DFT results

Calculations on the (010) surface of YMoN3 in Pmc21 (11.8 Å film) with HSE06 yield an E_vac − E_VBM of 5.6 eV.
Calculations on a F6NiPd(11-20) slab in R-3, #148 (t_film = 4.9 Å) with HSE06 yield an E_vac − E_VBM of 10.4 eV.
Calculations on a HgMgS2(010) slab in Pmc21, #26 (t_film = 21.0 Å) with HSEsol yield an E_vac − E_VBM of 6.9 eV.
Calculations on a 2D slab of Se4SnZr in P21/m, #11 (number of layers: 2) with TASK yield an E_vac − E_VBM of 6.3 eV.
With N12, we obtain for a PtS2SnTe2(010) slab in Imm2, #44 (t_film = 7.8 Å) an E_vac − E_VBM of 4.8 eV.
With PBEsol, we obtain for the (001) surface of HgPb2Br4 in C2/m (7.2 Å film) an E_vac − E_VBM of 6.2 eV.
Calculations on the (11-20) surface of InSnBr3 in R3c (8.0 Å film) with HSE06 yield an E_vac − E_VBM of 6.1 eV.
Calculations on an Al5AsSb4(100) slab in Imm2, #44 (t_film = 8.6 Å) with r2SCAN yield an E_vac − E_VBM of 5.2 eV.
With HSE03, we obtain for a CdHgTe2(11-20) slab in P3m1, #156 (t_film = 9.2 Å) an E_vac − E_VBM of 5.6 eV.
With r²SCAN+rVV10, we obtain for a BeBr3Tl(001) slab in C2/m, #12 (t_film = 5.4 Å) an E_vac − E_VBM of 6.9 eV.
Calculations on a hafnium monosulfide(110) slab in I41md, #109 (t_film = 11.9 Å) with HSE06 yield an E_vac − E_VBM of 2.9 eV.
Calculations on the (0001) surface of Sc2Te3 in R-3c (9.9 Å film) with HISS+SOC yield an E_vac − E_VBM of 6.0 eV.
Calculations on a BeTe2Zn(11-20) slab in P3m1, #156 (t_film = 10.3 Å) with HLE17 yield an E_vac − E_VBM of 6.6 eV.
Calculations on the (101) surface of SnGe4 in I41/a (9.9 Å film, hydrogen-capped) with r2SCAN yield an E_vac − E_VBM of 4.7 eV.
With r²SCAN+D3(BJ), we obtain for a K3NbSe2Te2(110) slab in Fmm2, #42 (t_film = 20.2 Å) an E_vac − E_VBM of 5.4 eV.
Calculations on a Br6Cs2MnSr(10-10) slab in P-3m1, #164 (t_film = 6.7 Å) with HISS yield an E_vac − E_VBM of 6.6 eV.